## HfCrSi₂C₄ (P3m1)
PBEsol+DMFT results
largest lasting magnetic moment of any d shell in the paramagnetic regime: 1.569 μ_B
maximum equal-time d-shell moment: 2.321 μ_B